r²SCAN gives TiN (Fm-3m) (in compression along [110], other stresses relaxed) (remark: not checked against measurements; in r2SCAN an instability sets in before the peak) a theoretical compressive strength at the first true-stress peak of 139.8 GPa, an engineering compression strain ε_peak corresponding to the peak stress of 25.1 % and a σ_ideal/E of 0.289.

GGA-PBEsol gives Mo (Im-3m) (in compression along [100], other stresses relaxed) (remark: not checked against measurements) a theoretical compressive strength at the first true-stress peak of 39.8 GPa and an engineering compression strain ε_peak corresponding to the peak stress of 11 %.

RPBE predicts that aluminum nitride (P6_3mc) (wurtzite, uniaxial compression along [10-10], all other stress components relaxed) (remark: not checked against measurements) has a theoretical compressive strength at the first true-stress peak of 31.8 GPa and an engineering compression strain ε_peak corresponding to the peak stress of 14 %.

RPBE predicts that gallium oxide (C2/m) (prototype: β-Ga2O3, cell: b < c < a, beta = 104°, compression ∥ [100], other σij = 0) (remark: not checked against measurements) has a theoretical compressive strength at the first true-stress peak of 11.0 GPa and an engineering compression strain ε_peak corresponding to the peak stress of 10.8 %.

RPBE predicts that TiSi2 (Fddd) (C54 structure, axes b < a < c, in compression along [010], other stresses relaxed) (remark: not checked against measurements; in r2SCAN an instability sets in before the peak) has a theoretical compressive strength at the first true-stress peak of 50.3 GPa and an engineering compression strain ε_peak corresponding to the peak stress of 15 %.

RPBE gives cobalt disilicide (Fm-3m) (cubic fluorite, compressed along [111] with the remaining strain components free to relax) (remark: not checked against measurements; in r2SCAN an instability sets in before the peak) a theoretical compressive strength at the first true-stress peak of 53.5 GPa and an engineering compression strain ε_peak corresponding to the peak stress of 18 %.

r²SCAN predicts that Ta (Im-3m) (in compression along [100], other stresses relaxed) (remark: not checked against measurements; the functionals may not fail in the same way) has a theoretical compressive strength at the first true-stress peak of 7.40 GPa, an engineering compression strain ε_peak corresponding to the peak stress of 5.5 % and a σ_ideal/E of 0.053.

RPBE predicts that InP (F-43m) (in compression along [111], other stresses relaxed) (remark: not checked against measurements) has a theoretical compressive strength at the first true-stress peak of 16.0 GPa and an engineering compression strain ε_peak corresponding to the peak stress of 22 %.

r²SCAN gives alumina (R-3c) (corundum phase, [2-1-10] compression, transverse and shear stresses relaxed) (remark: not checked against measurements) a theoretical compressive strength at the first true-stress peak of 45.2 GPa, an engineering compression strain ε_peak corresponding to the peak stress of 12 % and a σ_ideal/E of 0.104.

RPBE predicts that tungsten disilicide (I4/mmm) (C11b structure, uniaxial compression along [100], all other stress components relaxed) (remark: not checked against measurements; in r2SCAN an instability sets in before the peak) has a theoretical compressive strength at the first true-stress peak of 50.2 GPa and an engineering compression strain ε_peak corresponding to the peak stress of 13.7 %.

HSE06 on r2SCAN geometries predicts that germanium (Fd-3m) (compression ∥ [110], all other σij = 0) (remark: not checked against measurements; a rough estimate, from a coarse k-mesh) has an ideal compressive strength (estimated at the r2SCAN peak strain) of 22.7 GPa.

RPBE gives W (Im-3m) (in compression along [110], other stresses relaxed) (remark: not checked against measurements) a theoretical compressive strength at the first true-stress peak of 35.5 GPa and an engineering compression strain ε_peak corresponding to the peak stress of 11.1 %.

HSE06 on r2SCAN geometries predicts that HfO2 (P21/c) (baddeleyite structure, axes a < b < c, β = 100°, in compression along [100], other stresses relaxed) (remark: not checked against measurements) has an ideal compressive strength (estimated at the r2SCAN peak strain) of 18.7 GPa.

RPBE predicts that lithium tantalate (R3c) (LiNbO3-type crystal, [10-10] compressive loading, cell otherwise free to relax) (remark: not checked against measurements; the structure may change to another form before the highest stress; in r2SCAN an instability sets in before the peak; the crystal gives way abruptly) has a theoretical compressive strength at the first true-stress peak of 50.4 GPa and an engineering compression strain ε_peak corresponding to the peak stress of 21 %.

GGA-PBEsol predicts that NiSi (Pnma) (MnP-type structure, axes b < a < c, in compression along [001], other stresses relaxed) (remark: not checked against measurements; the functionals may not fail in the same way; not well converged with the k-mesh, so an early peak may not be real) has a theoretical compressive strength at the first true-stress peak of 7.56 GPa and an engineering compression strain ε_peak corresponding to the peak stress of 7.4 %.

GGA-PBEsol gives iridium (Fm-3m) (compression ∥ [111], all other σij = 0) (remark: not checked against measurements; in r2SCAN an instability sets in before the peak) a theoretical compressive strength at the first true-stress peak of 107.5 GPa and an engineering compression strain ε_peak corresponding to the peak stress of 14.6 %.

HSE06 on r2SCAN geometries predicts that silicon nitride (P6_3/m) (β-Si3N4-type lattice, compressed along [2-1-10], other strains unconstrained) (remark: not checked against measurements; the structure may change to another form before the highest stress; the functionals may not fail in the same way) has an ideal compressive strength (estimated at the r2SCAN peak strain) of 52.8 GPa.

GGA-PBEsol predicts that gallium arsenide (F-43m) (compression ∥ [100], all other σij = 0) (remark: not checked against measurements) has a theoretical compressive strength at the first true-stress peak of 7.62 GPa and an engineering compression strain ε_peak corresponding to the peak stress of 18 %.

RPBE gives Co (P63/mmc) (in compression along [0001], other stresses relaxed) (remark: not checked against measurements) a theoretical compressive strength at the first true-stress peak of 45.2 GPa and an engineering compression strain ε_peak corresponding to the peak stress of 14 %.

r²SCAN predicts that silicon (Fd-3m) (compression ∥ [100], all other σij = 0) (remark: not checked against measurements) has a theoretical compressive strength at the first true-stress peak of 13.5 GPa, an engineering compression strain ε_peak corresponding to the peak stress of 22 % and a σ_ideal/E of 0.100.

GGA-PBEsol predicts that gallium nitride (P6_3mc) (wurtzite, uniaxial compression along [10-10], all other stress components relaxed) (remark: not checked against measurements) has a theoretical compressive strength at the first true-stress peak of 34.6 GPa and an engineering compression strain ε_peak corresponding to the peak stress of 16 %.

GGA-PBEsol predicts that ruthenium aluminide (Pm-3m) (compression ∥ [110], all other σij = 0) (remark: not checked against measurements; in r2SCAN an instability sets in before the peak) has a theoretical compressive strength at the first true-stress peak of 36.4 GPa and an engineering compression strain ε_peak corresponding to the peak stress of 14 %.

RPBE predicts that MoSi2 (I4/mmm) (C11b structure, in compression along [110], other stresses relaxed) (remark: not checked against measurements; in r2SCAN an instability sets in before the peak) has a theoretical compressive strength at the first true-stress peak of 83.8 GPa and an engineering compression strain ε_peak corresponding to the peak stress of 17.2 %.